| compound | symmetry | case | theory | formation energy [eV] |
|---|---|---|---|---|
| tetragonal Hf5CN4 | I4/m, tetragonal | neutral hydrogen interstitial defect (H_i), pure-element reservoirs, 30-atom supercell | SevenNet-0 (machine-learned potential) | 1.07 |